Calculated properties

crystal & symmetry & case & method & density of states N(E) averaged over approximately E_F ± 0.4 eV [states/eV per atom] & degree of spin polarisation around E_F [%] & net spin magnetization integrated over the cell [μ_B] & maximum local spin moment [μ_B] \\
\hline
CoNiAl2 & No. 51 & Co_Ni^{0}, 32-atom supercell & DFT-PBE & 0.538 & 1.16 & 1.72 & 0.504 \\